{"formula": "hexagonal KHgAs", "sg": "P6₃/mmc, no. 194", "xc": "r²SCAN+rVV10", "per-atom electron population of the occupied K(3p) states": 6.0, "band center ε_3p − EF of occupied K states [eV]": -14.59, "per-atom electron population of the occupied Hg(5d) states": 9.9, "band center ε_5d − EF of occupied Hg states [eV]": -7.58, "per-atom electron population of the occupied As(4s) states": 1.8, "band center ε_4s − EF of occupied As states [eV]": -10.63}
{"formula": "cubic HoCu₄Au", "sg": "F4̄3m, no. 216", "xc": "r²SCAN", "per-atom electron population of the occupied Ho(5d) states": 2.6, "band center ε_5d − EF of occupied Ho states [eV]": -2.96, "per-atom electron population of the occupied Cu(3d) states": 9.7, "band center ε_3d − EF of occupied Cu states [eV]": -3.08, "per-atom electron population of the occupied Au(5d) states": 9.6, "band center ε_5d − EF of occupied Au states [eV]": -4.88}
{"formula": "NiAu2Ga2", "sg": "P21/m", "xc": "r²SCAN", "per-atom electron population of the occupied Ga(4p) states": 2.2, "band center ε_4p − EF of occupied Ga states [eV]": -3.96}
{"formula": "TlAg(CO3)2", "sg": "R-3", "xc": "r²SCAN", "per-atom electron population of the occupied C(2p) states": 1.4, "occupied C 2p band center relative to the valence band maximum [eV]": -6.95, "per-atom electron population of the occupied O(2p) states": 4.7, "occupied O 2p band center relative to the valence band maximum [eV]": -4.31}
{"formula": "tetragonal LiThNS", "sg": "P4/nmm, no. 129", "xc": "r²SCAN", "per-atom electron population of the occupied S(3p) states": 5.1, "occupied S 3p band center relative to the valence band maximum [eV]": -2.18}
{"formula": "rhombohedral HgIn₂NpI₆", "sg": "R3, no. 146", "xc": "r²SCAN+U", "per-atom electron population of the occupied Hg(5d) states": 10, "occupied Hg 5d band center relative to the valence band maximum [eV]": -4.94, "per-atom electron population of the occupied In(5s) states": 1.9, "occupied In 5s band center relative to the valence band maximum [eV]": -2.95, "per-atom electron population of the occupied In(5p) states": 1.0, "per-atom electron population of the occupied Np(6d) states": 2.3}
{"formula": "monoclinic Ti₂W", "sg": "P2₁/m, no. 11", "xc": "r²SCAN", "per-atom electron population of the occupied Ti(3d) states": 2.9, "band center ε_3d − EF of occupied Ti states [eV]": -1.26, "per-atom electron population of the occupied W(5d) states": 5.1, "band center ε_5d − EF of occupied W states [eV]": -2.06}
{"formula": "tetragonal LaFeNiP₂", "sg": "I4̄m2, no. 119", "xc": "r²SCAN", "per-atom electron population of the occupied La(5d) states": 2.2, "per-atom electron population of the occupied La(4f) states": 0.2, "band center ε_4f − EF of occupied La states [eV]": -1.94, "per-atom electron population of the occupied Fe(3d) states": 6.8, "band center ε_3d − EF of occupied Fe states [eV]": -2.71, "per-atom electron population of the occupied Ni(3d) states": 8.9}